Q: What does a mean-field microkinetic model on optB88-vdW//rev-vdW-DF2 (worse than guessing on published processes) give for thermal ALD of NiSi on Ni/Si-terminated NiSi(111) from Ni(CH2CHCH2)2, then SiCl4, then H2 (doses: 10 Pa for 2 s then 100 Pa for 10 s then 100 Pa for 10 s, with 5 s purges) (remark: this model missed its lab check; growth from the precursor alone may be false; the model has no sink for the precursor's carbon, so any that stays limits growth; no growth of NiSi, with solid C favoured; that may be false, as this functional puts deposition too far uphill; not yet steady)?
A: The net Ni loading per cycle at T = 200 °C is 0.00 atoms/nm².